Crystal	Space group	System	Functional	Remark	Result	measured
lithium nickel iron oxide LiNi₂FeO₄	P-42₁m	-	PBE+U	-	largest spin moment on one atom 2.980 μB	-
SnGe₂SiO₈	Imm2	under 12 GPa	vdW-DF-C09	-	mean electron effective mass 0.28 m_e	-
intermetallic Mn₂FeNi	P4mm	uniaxially strained by +1.5% along [100]	SevenNet-l3i5 (machine-learned potential)	-	volume 10.9 Å³/atom	-
Co3RuGeSi3	R3	-	MACE-MPA-0 (machine-learned potential)	-	bulk modulus 212 GPa	-
Tl₂NiC₂O₆	R-3	-	PBE+U	-	formation energy -1.57 eV/atom	-
hafnium zirconium tantalum selenide HfZrTaSe₆	-	isolated sheet, -0.75% in-plane biaxial strain	DFT (PBE)	-	density of states within about 0.2 eV of the Fermi level 0.303 states/eV per atom	-
lithium barium phosphide LiBaP	P-62m	-	PBE+D3(BJ)	-	formation energy -0.99 eV/atom	-
intermetallic CoPt₂Cu	I-4m2	-	EAM (force field)	without LO-TO splitting	highest zone-center phonon frequency 234 cm-1	-
InGaNAs	P3m1	+1% biaxial strain in (11-20), no Poisson relaxation	MACE-MPA-0 (machine-learned potential)	-	energy relative to the unstrained cell 1.925 meV/atom; mean in-plane stress, positive in tension 1.550 GPa	-
intermetallic Co₂PtPd₂Ni₃	Pmm2	[001]–[100] shear strain: +4.5%	DFT (PBEsol)	-	net magnetic moment 0.87 μB/atom	-
cubic perovskite CaNbO₃	Pm-3m	-	MACE-MPA-0 (machine-learned potential)	-	lowest optical phonon at the zone centre (negative if imaginary) -137.8 cm⁻¹	-
In₂GaAs₂Sb	P3m1	-	r2SCAN+rVV10	doubtful: it includes the strain energy of another functional's geometry	formation energy -0.26 eV/atom	-
cesium lanthanum bismuth oxide CsLaBi₂O₇	P4/mmm	-	WC	doubtful	density of states within about 0.4 eV of the Fermi level 0.131 states/eV per atom	-
strontium tin titanium oxide Sr₂SnTiO₆	Fm-3m	-	DFT (PBE)	doubtful	mean electron effective mass 3.26 m_e	-
ordered Hf₀.₅Ti₀.₅N	P4/mmm	biaxially strained by +3% in the (001) plane	DFT (PBE)	-	density of states within about 0.2 eV of the Fermi level 0.448 states/eV per atom; mean Fermi velocity 6.833 10⁵ m/s; mean in-plane stress, positive in tension 15.39 GPa	-
RuO4	P-43n	+2.4% biaxial strain in the (111) plane	PET-MAD-S 1.6+D3(BJ) (machine-learned potential)	-	energy relative to the unstrained cell 0.706 meV/atom; mean in-plane stress, positive in tension 0.348 GPa	-
intermetallic PtAg	Pm-3m	-	DFT (PBE)	doubtful: it includes the strain energy of another functional's geometry	formation energy 0.19 eV/atom	-
GaAlN2	P3m1	-1.5% uniaxial strain along [0001]	DFT (PBE)	-	volume 11.1 Å³/atom	-
AlB2-type scandium diboride	P6/mmm	-	r2SCAN meta-GGA	-	density of states within about 0.2 eV of the Fermi level 0.274 states/eV per atom; mean Fermi velocity 6.368 10⁵ m/s	-
ordered Ta₀.₄Nb₀.₆P	P-6m2	-	DFT (PBE)	-	computed band gap 0.00 eV	-
L12 MgAg₃	-	-	SCAN	-	density of states within about 0.2 eV of the Fermi level 0.283 states/eV per atom; mean Fermi velocity 12.64 10⁵ m/s	-
gold chromium oxide AuCrO₂	C2/m	-	LDA+U	-	net magnetic moment 0.00 μB/atom	-
hafnium silicate	Imm2	-	HSEsol	-	computed smallest direct gap 6.433 eV	-
ScGe₂SbS₅	P3m1	-	DFT-LDA	-	volume 20.0 Å³/atom	-
ordered In₀.₅Al₀.₅P	P-4m2	-	HSEsol	-	computed band gap 2.05 eV	In0.5Al0.5P (alloy, F-43m): smallest direct gap 2.61 eV (film, 6e+17 carriers per cm³, p-type cladding layer in laser structure, photoreflectance)
CdPtH6	R-3	at 6 GPa	DFT (PBEsol)	-	mean electron effective mass 0.42 m_e	-
indium monoselenide	-	isolated sheet, +1% in-plane biaxial strain	DFT (PBE)	-	mean distance to the nearest neighbour 2.692 Å; height between the outermost atoms 5.338 Å; shortest distance from In to its first shell of neighbours 2.692 Å; longest distance from In to its first shell of neighbours 2.829 Å	-
HfTa	P4/mmm	-	TPSS	-	density of states within about 0.2 eV of the Fermi level 1.341 states/eV per atom; mean Fermi velocity 4.435 10⁵ m/s	-
lithium indium telluride	P3m1	+2.25% biaxial strain in (0001), no Poisson relaxation	DFT (PBEsol)	-	energy relative to the unstrained cell 6.814 meV/atom; mean in-plane stress, positive in tension 1.450 GPa	-
SnSi₄C₃Ge₂	R3m	under 1.5 GPa	DFT (PBE)	-	density of states within about 0.2 eV of the Fermi level 0.151 states/eV per atom	-
zinc-blende SiGe	F-43m	-1.5% biaxial strain in the (001) plane	DFT (PBE)	-	volume 21.7 Å³/atom	-
Cu2CoSnSe4	Fmm2	+1.5% uniaxial strain along [001]	DFT (PBEsol)	-	density of states within about 0.4 eV of the Fermi level 0.492 states/eV per atom; largest spin moment on one atom 1.798 μB; energy relative to the unstrained cell 0.607 meV/atom; uniaxial stress, positive in tension 0.584 GPa	-